Computed values

diruthenium phosphide in Pnma, (010) face, 3.8 Å film by PBE (remark: doubtful: it includes the strain energy of another functional's geometry) => surface energy 2.03 J/m2
NbTaC in P3m1, (112̄0) face, 6.3 Å film by LDA (remark: doubtful: it includes the strain energy of another functional's geometry) => surface energy 3.71 J/m2
Zr2TaC3 in P-3m1, (10-10) surface, 11.2 Å film by PBEsol => surface energy 3.66 J/m2
Hg₂SSe in P3m1, (112̄0) face, 8.5 Å film by PBEsol => surface energy 0.16 J/m2
CdHgSeTe in R3m, (112̄0) face, 8.9 Å film by rev-vdW-DF2 (remark: doubtful: it includes the strain energy of another functional's geometry) => surface energy 0.26 J/m2
Cd in I4/mmm, (100) surface, 13.4 Å film by PBEsol => surface energy 0.60 J/m2; vs observed: Cd (phase not stated): mean surface energy = 0.67 J/m² (573 K)
bismuth oxyselenide in I4/mmm, (101) face, 3.7 Å film by PBE+D3(BJ) (remark: doubtful: it includes the strain energy of another functional's geometry) => surface energy 0.57 J/m2
naquite (iron monosilicide), (001) face, 6.6 Å film by r2SCAN => surface energy 2.02 J/m2
iron palladium in P6₃/mmc, (101̄0) face, 9.3 Å film by PBEsol => surface energy 1.78 J/m2
TaW₂N₃ in P6̄2m, (101̄0) face, 12.9 Å film by PET-OMat-S (machine-learned potential) => surface energy 1.82 J/m2
Bi2O3 in R-3c, (0001) surface, 6.9 Å film by MACE-MPA-0 (machine-learned potential) => surface energy 0.41 J/m2
NiAs-type chromium antimonide, (101̄0) face, 6.8 Å film by WC (remark: doubtful: it includes the strain energy of another functional's geometry) => surface energy 1.19 J/m2
demicheleite-(I) (bismuth sulfide iodide) in Pnma, (010) face, 8.3 Å film by r2SCAN => surface energy 0.26 J/m2
VSiC2 in R3m, (11-20) surface, 4.6 Å film by PBEsol => surface energy 2.29 J/m2
VMn in Pm3̄m, (110) face, 6.0 Å film by LDA (remark: doubtful) => surface energy 3.62 J/m2
CrPd₃Co₂O₆ in C2/m, (010) face, 12.8 Å film by LDA (remark: doubtful: it includes the strain energy of another functional's geometry) => surface energy 1.93 J/m2
In2GaP2As in Imm2, (010) surface, 12.3 Å film by PBE (remark: doubtful: it includes the strain energy of another functional's geometry) => surface energy 0.62 J/m2
In4AlP2As3 in C2, (100) surface, 18.7 Å film by PBE (remark: doubtful: it includes the strain energy of another functional's geometry) => surface energy 0.74 J/m2
NbAl12 in Im-3, (001) surface, 7.6 Å film by PET-MAD-S 1.6 (machine-learned potential) => surface energy 1.18 J/m2
magnesia, (001) face, 8.4 Å film by rigid-ion Morse (force field) => surface energy 1.11 J/m2; vs observed: surface energy = 1.15 J/m² (rock-salt, (001) face)
C54 TiSi2 in Fddd, (010) surface, 8.2 Å film by PBE (remark: doubtful: it includes the strain energy of another functional's geometry) => surface energy 1.89 J/m2
Cd₃HgZnTe₅ in Cm, (010) face, 9.1 Å film by PBE (remark: doubtful: it includes the strain energy of another functional's geometry) => surface energy 0.23 J/m2
wurtzite magnesium selenide in P6₃mc, (101̄0) face, 14.6 Å film by PBEsol+D3 (remark: doubtful: it includes the strain energy of another functional's geometry) => surface energy 0.61 J/m2
vacancy-ordered double perovskite cesium hexachlorohafnate, (111) face, 5.9 Å film by SevenNet-l3i5 (machine-learned potential) => surface energy 0.04 J/m2